DFT results

r²SCAN+U run on CuNaO2 (C2/m) finished: ρ = 4.34 g cm⁻³, energy above the lowest-energy combination of other phases = -63 meV atom⁻¹
r²SCAN+U run on orthorhombic FeLaO3 finished: ρ = 6.60 g cm⁻³, energy above the lowest-energy combination of other phases = -80 meV atom⁻¹ [expt.: density = 6.656 g/cm³ (orthorhombic perovskite, Pbnm setting, X-ray density)]
DFT-r2SCAN run on TiSc3O6 (R-3) finished: ρ = 3.97 g cm⁻³, energy above the lowest-energy combination of other phases = 24 meV atom⁻¹, cohesive energy = 7.04 eV per atom
DFT-r2SCAN run on Al4SmBa (F-43m) finished: ρ = 4.77 g cm⁻³, energy above the lowest-energy combination of other phases = 98 meV atom⁻¹, D(EF) = 0.44 per eV per atom
DFT-r2SCAN run on BeZn4S5 (I-4m2) finished: ρ = 3.87 g cm⁻³, energy above the lowest-energy combination of other phases = 21 meV atom⁻¹, cohesive energy = 3.44 eV per atom
DFT-r2SCAN run on InZn3CuS5 (C222_1) finished: ρ = 4.39 g cm⁻³, energy above the lowest-energy combination of other phases = 5 meV atom⁻¹, cohesive energy = 3.39 eV per atom
DFT-r2SCAN run on Al4Mo2Zr (I4/mmm) finished: ρ = 5.66 g cm⁻³, energy above the lowest-energy combination of other phases = 35 meV atom⁻¹, cohesive energy = 4.88 eV per atom, D(EF) = 0.46 per eV per atom
r²SCAN+U run on Mn2Ba2O5 (Ama2) finished: ρ = 5.82 g cm⁻³, energy above the lowest-energy combination of other phases = -15 meV atom⁻¹